Computed values

crystal  space group  method  theoretical E_g [eV]
MgAl2O4 spinel  #227  HSE06  7.20
Ba2Ag4InSi3  #115  LDA  0.00